r2SCAN gives Mn₃Ni₇Ge₂ [I4/mmm, no. 139] an average volume per atom of 11.8 A^3/atom.